DFT results

compound & symmetry & system & functional & remark & result \\
\hline
GeMg2O2Te2 & Cm, #8 & - & MACE-MPA-0 (machine-learned potential) & - & average volume per atom 21.4 A^3/atom \\
Ni8GeSi7 & Pm & -1.5% biaxial strain in the (100) plane & PBEsol & - & computed energy gap 0.00 eV \\
BaO6PbRu2 & P4/mmm, #123 & - & PBEsol & doubtful & total magnetic moment per atom 0.36 Bohr magnetons per atom \\
CdPbSSe & P3m1, #156 & uniaxial strain ∥ [11-20]: +0.5% & SCAN & - & computed Eg (direct) 1.118 eV \\